We ran PET-OMat-S (machine-learned potential) on Fe₅Ni₆Ge [No. 71] and found that its lowest zone-centre optic mode frequency (negative when imaginary) is 119.2 1/cm. We ran r2SCAN meta-GGA on Fe2Ni9Ge [P4/mmm] and found that its mean atomic volume is 10.9 Å³/atom. When orthorhombic GeS [Pnma] (+1.8% shear strain between [100] and [010]) is calculated with DFT-LDA (remark: doubtful), the average electron effective mass is 0.28 m_e. We ran DFT (PBEsol) on TaV3Cu2 [C2/m] and found that its enthalpy of formation is 0.05 eV atom⁻¹. We ran HSE06 hybrid DFT on AgCd₂AlSe₄ [No. 121] and found that its ρ is 5.224 g cm⁻³, its average nearest-neighbor distance ⟨dNN⟩ is 2.498 Å, its a is 6.082 Å, its unit-cell edge length c is 11.61 Å and its mean bond length between the Se site and its 4 nearest neighbours is 2.599 Å. We ran MACE-MPA-0 (machine-learned potential) on Ti₂TlN [No. 160] and found that its bulk modulus is 143 GPa. We ran DFT (PBEsol) on Ir₇RhNi₂ [No. 156] (-1.5% axial strain in the [0001] direction) (remark: doubtful: the average over energy may be far from the value at the Fermi level itself, and can even change the other way) and found that its mean density of states in a window of roughly ±0.2 eV centred on EF is 1.334 states/eV per atom. When C₇H₄Cl₂O [No. 4] (biaxially strained by +1.5% in the (001) plane) is calculated with HISS, the theoretical direct gap Eg,dir is 4.266 eV. When Cs₃Cl₂Br [No. 164] is calculated with DFT (PBEsol), the enthalpy of formation is -1.97 eV atom⁻¹. When Ge3SiC2 [Imm2] is calculated with r2SCAN meta-GGA, the mean atomic volume is 15.5 Å³/atom. When NaSrHgBi [No. 216] (-4.5% biaxial strain parallel to (001), zero out-of-plane strain) is calculated with HSE03, the theoretical direct gap Eg,dir is 0.446 eV. When wolframite-type indium orthovanadate [No. 13] (biaxially strained by -1% in the (100) plane) is calculated with PBE0, the theoretical direct gap Eg,dir is 3.838 eV. We ran HSE06 hybrid DFT on Rh₃Ni₃Cu₂Al₈ [No. 123] and found that its bulk modulus is 172 GPa. We ran GLLB-SC on ZnSnAsP [No. 24] and found that its orientationally averaged effective hole mass (harmonic average) is 0.118 m_e. When La₄Y₂Ge₃Se₃ [No. 2] is calculated with PET-OMAD-S (machine-learned potential), the shear modulus (VRH average) is 23.20 GPa, the Hill-averaged Young's modulus is 61.60 GPa, the relative energy E_rel (reference: C2/m ordering) is -0.273 meV per atom, the Poisson's ratio (Voigt–Reuss–Hill average) is 0.327, the longitudinal wave velocity of the polycrystalline aggregate is 3.885 km/s and the transverse wave speed cT in a polycrystalline solid is 1.968 km/s. We ran vdW-DF3-opt1 on LaOH [F-43m] and found that its mean atomic volume is 15.0 Å³/atom. We ran N12-SX on MgBeZn₂S₄ [No. 121] and found that its theoretical energy gap is 4.39 eV. We ran r2SCAN meta-GGA on Cu₂HgSiO₄ [No. 31] and found that its d_max from Cu to its first coordination shell is 2.195 Å. We ran DFT-LDA on Mo3ReS6Te2 [Imm2] and found that its mean density of states in a window of roughly ±0.4 eV centred on EF is 0.287 states/eV per atom. When PtWSe₄ [No. 166] is calculated with RPA@r2SCAN, the enthalpy of formation is -0.30 eV atom⁻¹. When YWN3 [C2/c] (at 5 GPa) is calculated with HSE06 hybrid DFT, the theoretical direct gap Eg,dir is 3.689 eV. When C₂₀H₁₀N₄O₂ [No. 2] (P = 4 GPa) is calculated with rVV10, the orientationally averaged effective hole mass (harmonic average) is 2.296 m_e. We ran OFR2 on WFe₆Ir [No. 123] (remark: doubtful: it includes the strain energy of another functional's geometry) and found that its enthalpy of formation is 0.02 eV atom⁻¹. When Ba₂Zn₂GeSn [No. 187] (+1.5% axial strain in the [0001] direction) is calculated with TASK, the mean density of states in a window of roughly ±0.2 eV centred on EF is 0.171 states/eV per atom.